Formula & Space group & Case & Functional & Remark & Surface energy [J/m2] \\
\hline
orthorhombic Mo$_{2}$P(110) surface & Pnnm & - & r2SCAN & - & 2.25 \\
AcSe2 & P21/c & (111) surface & r2SCAN+rVV10 & - & 0.72 \\
orthorhombic Mn$_{7}$Si$_{2}$B$_{6}$(110) surface & Pmmn & - & r2SCAN & - & 2.18 \\
monoclinic Ag$_{2}$AuIn$_{3}$O$_{6}$(91-1) surface & C2/m & - & r2SCAN+rVV10 & - & 1.23 \\
triclinic La$_{2}$Tm$_{3}$Ru$_{2}$(101) surface & P-1 & - & PBEsol & - & 1.06 \\
tetragonal Cu$_{2}$PdMoTe$_{4}$(100) surface & P-42m & - & r2SCAN & may be polar & 0.49 \\
orthorhombic Cd$_{15}$PdTe$_{15}$(121) surface & Pmn2$_{1}$ & - & r2SCAN & - & 0.35 \\
Zn2PdO4 & P4122 & (102) surface & r2SCAN & may be polar & 1.62 \\
ScZr2SnN2 & P63/mmc & (10-10) surface & r2SCAN & - & 1.40 \\
Mg6Cd6Sn12BiP23 & P1 & (001) surface & r2SCAN & may be polar & 0.78 \\
monoclinic La$_{2}$ZnP$_{4}$(010) surface & P2$_{1}$ & - & r2SCAN & - & 0.79 \\
trigonal Sr$_{3}$Al$_{3}$Ge$_{2}$SbO$_{14}$(21-31) surface & P321 & - & r2SCAN & may be polar & 1.38 \\
inverse perovskite Ba$_{3}$GeO(121) surface & Pnma & - & r2SCAN+rVV10 & perhaps lowered by a distortion & 0.60 \\
tetragonal Ag$_{2}$BeSiTe$_{4}$(211) surface & I-4 & - & r2SCAN & - & 0.37 \\
monoclinic MnSb$_{2}$S$_{4}$(10-2) surface & - & - & r2SCAN+rVV10 & - & 0.36 \\
monoclinic NbAsO$_{4}$(100) surface & P2$_{1}$/c & - & r2SCAN+rVV10 & - & 0.27 \\
tetragonal ThOs$_{2}$P$_{2}$(201) surface & P4/nmm & - & r2SCAN & - & 1.65 \\
monoclinic Cs$_{2}$CaSnI$_{6}$(101) surface & P2$_{1}$/c & - & r2SCAN+rVV10 & - & 0.27 \\
trigonal Sc$_{4}$Sb$_{2}$N$_{3}$(0001) surface & P-3m1 & - & r2SCAN & - & 0.05 \\
Zr6Pd16Si7 & Fm-3m & (110) surface & r2SCAN & - & 1.76 \\
CaTi4SiN3 & Pmma & (001) surface & r2SCAN & - & 0.33 \\
cubic CoRu$_{3}$Si$_{4}$(110) surface & Im-3m & - & r2SCAN & - & 1.31 \\
NbPt & Pmma & (100) surface & r2SCAN & - & 2.30 \\
InAlP2 & Pna21 & (100) surface & r2SCAN & - & 0.77 \\